Simulation summary

At the r2SCAN level, an Al interstitial in wurtzite aluminium nitride [P63mc, no. 186] (overall spin moment 0 μB when the defect charge is +3, 1 μB when it is +2, metastable arrangement when it is +2) (remark: one charge is never the lowest (negative U); one vibration describes it poorly; such barriers missed their lab check, and real ones can be far lower) shows a classical capture barrier from the configuration-coordinate curves (hole capture at charge +2) of 1.11 eV. According to r2SCAN, an H atom (neighbours Ga at 1.59 Å (which has 3 O), In at 2.34 Å (5 O); nearest O at 2.57 and 2.63 Å) at interstitial H (charge -1; as H on metal; nearest metals Ga at 1.6 Å, In at 2.3 Å, Ga at 3.0 Å, In at 3.1 Å and Ga at 3.2 Å) in In-Ga-O in the amorphous phase (In:Ga at. ratio 1:5) (remark: such values missed their lab check, which had only other elements; a learned potential made the glass; usually not the lowest form at this charge) has a quadrupole coupling C_Q of ²H of 0.073 MHz and a field-gradient asymmetry η of 0.10. At the HSE06-D3//r2SCAN+rVV10 level, SiH2Cl2 adsorbed on bare Ge(111), with adatoms and rest atoms (2×2) (coverage 0.60 per nm², intact) (remark: the same calculation in r2SCAN+rVV10 missed its lab check; at best metastable, as a reacted form is lower in r2SCAN+rVV10) shows an adsorption energy (negative if bound) of -0.57 eV. According to HSE06, Mo at the Ga position in wurtzite gallium mononitride [P63mc, no. 186] (charge +1, spin 1, about C3v symmetry, nucleus: N with 3 Ga at 1.98 Å and 1 Mo at 2.02 Å, 2.02 Å from the atom with the most spin) has a principal ¹⁴N hyperfine value (smallest in size) of -1.50 MHz, a principal ¹⁴N hyperfine value (middle in size) of -1.50 MHz, a principal ¹⁴N hyperfine value (largest in size) of -4.69 MHz and a core-polarization part of the isotropic ¹⁴N hyperfine coupling of -0.81 MHz.